{"formula": "wurtzite zinc oxide", "sg": "P6_3mc", "case": "N atom occupying an O lattice site adjacent to a native Zn interstitial (N_O–Zn_i), charge +2, spin 1/2, about C1 symmetry, nucleus: Zn with 4 O at 1.92 to 2.26 Å, 1 N at 2.11 Å and 5 Zn at 2.48 to 2.65 Å, part of the defect, 2.11 Å from the atom with the most spin", "xc": "HSE06 hybrid DFT", "remark": "the sign means little, as η is near 1", "⁶⁷Zn quadrupolar coupling constant CQ [MHz]": 16.4, "asymmetry parameter η": 0.92}
{"formula": "IGZO (InGaZnO4)", "sg": "P2/m", "case": "Si atom occupying a Ga lattice site adjacent to a vacancy on the Ga sublattice (Si_Ga–V_Ga), Ga and Zn ordered in rows, charge -1, spin 1/2, about C1 symmetry, nucleus: Zn with 4 O at 1.91 to 2.01 Å, 2.27 Å from the atom with the most spin", "xc": "r²SCAN on HSE06 geometries", "remark": "this charge is never the stable one", "⁶⁷Zn quadrupolar coupling constant CQ [MHz]": -16.1, "Voronoi spin population of the atom [electrons]": 0.039}